| formula | symmetry | system | functional | remark | electron effective mass [mₑ] |
|---|---|---|---|---|---|
| monoclinic ordered GeS$_{0.25}$Se$_{0.5}$Te$_{0.25}$ | Pm | +4.5% strain applied along the [001] axis | rev-vdW-DF2 | - | 0.28 |
| MoCrO6 | Pm | - | PBE+D3(BJ) | doubtful | 3.30 |
| monoclinic ordered Zr$_{0.5}$Ti$_{0.5}$Cl$_4$ | P2 | biaxial ε$_∥$ = +1.5%, (001) plane | r2SCAN+D3(BJ) | doubtful | 5.94 |
| VSeTe | - | sheet | r2SCAN+rVV10 | - | 0.79 |